DFT results

Formula	System	Theory	Remark	Result
Si dangling bond backed by N_2O, with added Cl, in the interface region of Si<sub>2</sub>N<sub>2</sub>O on a Si(001) substrate	within non-crystalline Si<sub>2</sub>N<sub>2</sub>O, 3.5 Å from interface no. 1	HSE06	one site in one model; the site was built around H, so may be tight; a lower structure may be missing; not checked against measurements	ΔE<sub>pass</sub> (molecular Cl<sub>2</sub> reference, E<sub>F</sub> at Si midgap, negative if exothermic) -2.23 eV; energy change on passivation by HCl, giving off 1/2 H<sub>2</sub>, with the Fermi level at the centre of the silicon band gap (negative if energy is released) -1.25 eV
near-interface Se vacancy with one extra Cl atom in the a-HfO<sub>2</sub>/1L WSe<sub>2</sub> stack	interface 1, 1.6 Å deep in the monolayer WSe<sub>2</sub>	HISS	one site in one model; not checked against measurements	passivation ΔE referenced to molecular Cl<sub>2</sub>, midgap Fermi level of single-layer WSe<sub>2</sub>, negative if exothermic -2.05 eV; passivation reaction energy (negative if exothermic) from HCl, releasing 1/2 H2 (Fermi level at mid-gap of monolayer WSe2) -1.03 eV
Si dangling bond (backed by two O and one Si) with added Cl near the interface of SiO2 on Si(001) (model 2)	within non-crystalline SiO<sub>2</sub>, 0.9 Å from interface no. 1	HSE06	one site in one model; the defect moves or rebonds away from this site; the site was built around H, so may be tight; a lower structure may be missing; not checked against measurements	ΔE<sub>pass</sub> (molecular Cl<sub>2</sub> reference, E<sub>F</sub> at Si midgap, negative if exothermic) -1.79 eV; energy change on passivation by HCl, giving off 1/2 H<sub>2</sub>, with the Fermi level at the centre of the silicon band gap (negative if energy is released) -0.81 eV